formula & symmetry & system & functional & remark & result \\
\hline
amorphous Ta2O5 with 4.7 OH/nm² & - & HfCl4 adsorbed on a full inhibitor layer of ethanol (bound by EtOH + OH* → C2H5O* + H2O; 4.7 per nm²), lateral cell area: 1.27 nm² & optB88-vdW//r2SCAN+rVV10 & not checked against measurements; one patch of a glass that a learned potential made; the slab has a lower form & molecular adsorption energy (negative if bound) -0.58 eV \\
gaseous OsOCl⁻ & - & singlet, anion of: chlorooxoosmium & PBE0-D3(BJ)//ωB97X-D3(BJ) & - & ΔE(singlet → triplet) excluding zero-point energy 0.22 eV; singlet–quintet electronic energy gap (E_quintet − E_singlet) 0.51 eV \\
a free-standing (100) film of 8 cation layers cut from tetragonal (P42/nmc) ZrO2 & - & indexed on a 3.6 × 3.6 × 5.2 Å cell, 2×1 cell, bare & r2SCAN+rVV10 & this method missed its lab check; the film left that phase as it relaxed, and what it became depends on the search & relative change in interlayer spacing from the bulk value for cation layers 1 and 2 (layer 1 at the surface, mean of the two faces) -35.0 %; relative change in interlayer spacing from the bulk value for cation layers 2 and 3 (layer 1 at the surface, mean of the two faces) 37.8 %; relative change in interlayer spacing from the bulk value for cation layers 3 and 4 (layer 1 at the surface, mean of the two faces) -26.0 %; relative change in interlayer spacing from the bulk value for cation layers 4 and 5 (layer 1 at the surface, mean of the two faces) 31.0 % \\
indium gallium zinc oxide & No. 160 & Sc-on-In substitution, ordered structural model, uncharged defects at 1 × 10²⁶ m⁻³, orientation-averaged & HSE06 (partly with r2SCAN force constants) + T-matrix and Boltzmann transport & the same calculation in r2SCAN missed its lab check; the real, disordered material conducts heat much less well; probably a little high, from the phonon mesh & suppression of the phonon thermal conductivity at 300 K 5.2 %; additional thermal resistivity at 300 K 2.2 m K/kW \\
gaseous Co(CO)3(NO) & - & name: tricarbonyl(nitrosyl)cobalt & ωB97M-V//ωB97X-D3(BJ) & spin-contaminated & E(cation//cation) − E(cation//neutral) -0.65 eV; energy change of the anion on relaxation from the neutral geometry -0.51 eV \\
cyclo-CCH2CH2CHCHCH2CH2CH_ads at the Ru(0001) surface & - & - & RPBE//rev-vdW-DF2 & the same calculation in rev-vdW-DF2 missed its lab check & formation energy referenced to gas-phase CH4 and H2 9.32 eV \\
amorphous SiO2 with 4.1 OH/nm² & - & reaction O-H* + Ru(cymene)(chd) → O-Ru(chd)(cymene·H)* (Ru(cymene)(chd) = (1,3-cyclohexadiene)(p-cymene)ruthenium) at a full inhibitor layer of acetic acid (bound by AcOH + OH* → C2H3O2* + H2O; 3.4 per nm²), lateral cell area: 1.45 nm² & r2SCAN+rVV10 & not checked against measurements; an unconfirmed saddle; one patch of a glass that a learned potential made; the slab has a lower form & transition-state energy relative to the separated reactants 1.99 eV; activation energy from the adsorbed state 2.86 eV; shift of the transition-state energy by the inhibitor, inhibited less uninhibited surface, each at its best site 1.70 eV \\
aqueous [GeF5(OH)]²⁻ ion & - & octahedral, S = 0 & ωB97M-V/SMD//B3LYP-D4 with no outer waters & - & highest occupied MO energy -10.543 eV; LUMO eigenvalue (state may have diffuse character) 0.937 eV; continuum solvation free energy ΔG_solv -882.4 kJ/mol; μ (center-of-mass origin) 2.26 D \\
monoclinic HfO2(010) between Mo(110) electrodes & - & model's 9 Mo atoms bonded to nine Mo and one O in the electrode in a stack & PBEsol on r2SCAN geometries & atoms' shifts narrowly missed their lab check; one small model of the interface & mean initial-state Mo 3d binding energy shift relative to the electrode-interior average -0.04 eV; lowest Mo 3d binding energy shift without final-state screening, with zero at the mean line in the electrode interior -0.18 eV; highest Mo 3d binding energy shift without final-state screening, with zero at the mean line in the electrode interior 0.19 eV \\
gaseous Rh(OH)2⁻ & - & triplet, anion of: dihydroxorhodium & PBE0-D3(BJ)//ωB97X-D3(BJ) & the singlet is spin-contaminated, so the true gap is probably about twice this & E(singlet) − E(triplet) 0.30 eV \\
H-covered 2×2 InP(001) surface & - & reaction GaCH3(g) → GaCH3* (adsorption of a growth species), one H per dimer, 1.39 nm² cell & ωB97M-V//r2SCAN+rVV10 & not checked against measurements & adsorption energy (negative values indicate binding) -0.60 eV \\
an N dangling bond (backed by three Al) near the interface of Al2O3 on Al0.25Ga0.75N(0001) & - & 1.1 Å into the Al0.25Ga0.75N from interface 2, the N face, (000-1), of Al0.25Ga0.75N against Al2O3, total charge 0, reaction: N• + H2 → N-H + H & RPBE & one path at one site in one model; the H2 is bound to the site; the released atom ends up bonded, not free; not checked against measurements & energy of the reaction-path end point relative to the neutral dangling bond and H2 at infinite separation 0.26 eV; reaction energy for infinitely separated reactants and products 0.01 eV \\
palladium ditelluride & No. 164 & relaxed using the r2SCAN functional & r2SCAN with spin–orbit coupling & without dispersion, so weakly bound layers or chains may lie too far apart & areal ballistic conductance for transport normal to the (0001) plane 0.489 ×10¹⁵ S/m²; areal ballistic conductance for transport normal to the (10-10) plane 0.524 ×10¹⁵ S/m²; areal ballistic conductance for transport normal to the (11-20) plane 0.530 ×10¹⁵ S/m²; areal ballistic conductance for transport normal to the (10-11) plane 0.511 ×10¹⁵ S/m² \\
amorphous In-Ga-Zn-O (In:Ga:Zn = 3:1:2) & - & O atom (bonded to 3 In and 1 Ga at 1.90 to 2.38 Å), quenched, defect-free, sample ID 2 & r2SCAN with semicore states & such values missed their lab check; a learned potential made the glass; the sign means little, as η is near 1 & C_Q(¹⁷O) -3.24 MHz \\
P4mm PbZr0.5Ti0.5O3(001) ferroelectric capacitor with SrO-terminated SrRuO3(001) top and bottom electrodes in short circuit & - & 17 cation planes thick, ending in (Zr,Ti)O2, ordered alloy, cubic perovskite SrRuO3 strained to fit the film, abrupt single-domain model & RPBE on r2SCAN+rVV10 geometries & the same calculation in HSE06 missed its lab check; sensitive to spin; a band edge is near the Fermi level in r2SCAN+rVV10, so carriers may spill into the film & electron Schottky barrier height with polarization pointing away from the interface 1.90 eV; electron SBH at the interface on the head side of the polarization vector 0.04 eV; hole SBH at the interface on the tail side of the polarization vector 0.63 eV; hole SBH at the interface on the head side of the polarization vector 2.49 eV \\
gaseous HfI(NMe2)3 & - & name: tris(dimethylamido)iodohafnium & B2GP-PLYP-D3(BJ)//ωB97X-D3(BJ) & not checked against measurements; the ion is at best metastable; a dipole-bound anion wouldn't show in this basis & EA (adiabatic) -0.33 eV \\
bare NiAl(110) & - & surface Al atom (bonded to 6 Ni and 3 Al, and to O of the adsorbate; 0.1 Å above the adsorbate-free surface's top heavy atom; one of 3 alike) beside reacted O3 (split into 3 × O (on Al and Ni)), coverage 1.08 per nm² & PBEsol ΔSCF on r2SCAN+rVV10 geometries & its lab check passed, but had no case like this; other products may be lower & Al 2p3/2 binding energy shift relative to the substrate peak 0.27 eV \\
zinc oxide & - & missing Zn atom next to a Cu-on-Zn substitution, charge -1, spin 1, about Cs symmetry, nucleus: Zn with 4 O at 1.94 to 1.99 Å, 3.21 Å from the atom with the most spin, mean of 2 alike & r2SCAN on HSE06 geometries & the isotropic part lacks core polarization & ⁶⁷Zn isotropic hyperfine interaction A_iso -5.79 MHz; b(⁶⁷Zn) (hyperfine convention A∥ = a + 2b) -0.66 MHz \\
gallium antimonide & No. 216 & twin lamella three spacings thick on (111), interface pair recurring every 53 Å & DFT-r2SCAN & not checked against measurements; a shift away from the gap comes only from the repetition & computed decrease in band gap 0.007 eV; VBM shift relative to the perfect crystal 0.020 eV; ΔEc relative to the perfect crystal (positive = higher in energy) 0.013 eV \\
aluminum & No. 225 & La on a lattice site & r2SCAN + defect scattering theory & - & residual resistivity per atomic percent in the dilute limit 6.32 μΩ cm per at.% \\
SrAg2Si2 & I4/mmm & - & LAK & not checked against measurements & areal ballistic conductance for transport normal to the (001) plane 0.536 ×10¹⁵ S/m²; areal ballistic conductance for transport normal to the (100) plane 0.452 ×10¹⁵ S/m²; areal ballistic conductance for transport normal to the (110) plane 0.451 ×10¹⁵ S/m²; areal ballistic conductance for transport normal to the (101) plane 0.468 ×10¹⁵ S/m²; areal ballistic conductance for transport normal to the (111) plane 0.457 ×10¹⁵ S/m²; mean ballistic G/A, averaged over all planes 0.485 ×10¹⁵ S/m² \\
C2H4* on the Si-terminated RhSi(011) surface (MnP structure type, axes b < a < c) & - & - & r2SCAN+rVV10//rev-vdW-DF2 & the same calculation in rev-vdW-DF2 missed its lab check & chemisorption or physisorption energy (negative if bound) -1.18 eV; formation energy referenced to gas-phase CH4 and H2 1.43 eV \\
Ge–Ge bond rupture on H₂O attack in aqueous medium (germanium represented by the cluster GeH(GeH3)(OH)–GeH3) & - & model with 3 extra explicit waters, reacting directly in pure water without forming an adduct & ωB97M-V/C-PCM//B3LYP-D4 & this method missed its lab check & complexation free energy at 25 °C (reactant complex minus separated reactants) 21.8 kJ/mol; ΔG‡ of the first step (concerted Ge–O formation and Ge–Ge cleavage) measured from the separated reactants at 25 °C 151.2 kJ/mol; G_rel of the intermediate after bond scission and attachment of a new group to the center (25 °C, reference: separated reactants) 135.7 kJ/mol; ΔGPC relative to isolated reactants (T = 25 °C) 14.6 kJ/mol \\
silicon & - & As in an interstitial position, spin-polarized, total moment 0 μB at charge state +1 and 1 μB at charge state 0 & DFT-r2SCAN & one vibration describes it poorly; such values missed their lab check & Huang–Rhys factor S for relaxation in charge state +1 from the geometry of charge state 0 19; ħΩ (charge +1, +1/0 configuration coordinate) 13 meV; Huang–Rhys factor S for relaxation in charge state 0 from the geometry of charge state +1 22; ħΩ (charge 0, +1/0 configuration coordinate) 13 meV; PL band width W(0 K) for electron capture by the +1 state 0.07 eV \\
CH3OH surface species on NiSi(010) with Ni and Si in the outermost layer (axis lengths b < a < c) & - & - & r2SCAN+rVV10//rev-vdW-DF2 & the same calculation in rev-vdW-DF2 missed its lab check & chemisorption or physisorption energy (negative if bound) -1.05 eV; formation energy w.r.t. CH4(g) + H2O(g) + H2(g) 0.22 eV \\
iridium monosilicide & No. 62 & randomly placed Si atoms on Ir sites, defect-to-lattice-site ratio 3.0:100, corresponding to 6% of the iridium positions & DFT-PBEsol & a cell changed shape, which a film might not allow & ρ_calc 12.3 g/cm^3; volume change relative to the perfect crystal with the same number of lattice sites (uncertainty at least 0.5 percentage points) 1.4 % \\
molybdenum disilicide & No. 139 & V on Mo's site at the stacking fault on (110), 1/4[1-11] translation across the fault plane & PBEsol on r2SCAN geometries & not checked against measurements & segregation energy at the site closest to the fault plane (negative = bound) -0.121 eV \\
wurtzite Al0.75Sc0.25N alloyed with Si at 4.17% of the metal sites and C at 4.17% of the non-metal sites & - & cell and ions relaxed to zero stress, one Al34Sc12Si2C2N46 SQS cell, single ferroelectric domain & DFT (LDA) & not checked against measurements & second-order elastic constant C11 329 GPa; second-order elastic constant C12 158 GPa; second-order elastic constant C13 135 GPa; second-order elastic constant C33 222 GPa; second-order elastic constant C44 105 GPa \\
cassiterite (tin dioxide) & - & Pd-on-Sn substitution, q = 0 & DFT-r2SCAN & such values missed their lab check & O 1s core-electron binding energy shift ΔCEBE referenced to defect-free bulk (initial-state model, mean of 6 atoms at a distance of 2.0 Å from the defect centre) 0.29 eV; O 1s core-electron binding energy shift ΔCEBE referenced to defect-free bulk (initial-state model, mean of 4 atoms at a distance of 3.6 Å from the defect centre) -0.01 eV; O 1s core-electron binding energy shift ΔCEBE referenced to defect-free bulk (initial-state model, mean of 2 atoms at a distance of 4.6 Å from the defect centre) 0.05 eV \\
wurtzite AlN & P63mc & Fe on Al's site, charge +1, 4 unpaired electrons, no free-carrier scattering, 1e20 defects/cm³, averaged over directions & PBEsol (partly with r2SCAN force constants) + T-matrix and Boltzmann transport & the same calculation in r2SCAN missed its lab check on dopants that give free carriers; the defect's scattering is probably a little low; leaves out scattering by the defect's spin or reorientation; the force constants are rough; sensitive to a small gap between the defect's levels & κL (300 K, defect IFC perturbation only) 148 W/(m K) \\
slab model of the tetragonal Hf0.5Zr0.5O2 (101) surface (P42/nmc, free-standing, 5 cation layers) & - & Miller indices referred to a 3.6 × 3.6 × 5.2 Å cell, alternating Hf and Zr planes, 2 H2O adsorbed per 45 Å² cell on each surface & one-shot HSE06 on r2SCAN+rVV10 orbitals and geometries & not checked against measurements & total energy of the corresponding bulk phase relative to the bulk m-phase (P21/c) 125.9 meV per cation \\
reaction MoCl4* + B* → MoCl3* + BCl* on the Mo(110) surface & - & - & RPBE//rev-vdW-DF2 & further bonds break past the saddle & activation energy Ea (reference: reactants adsorbed separately) 0.92 eV \\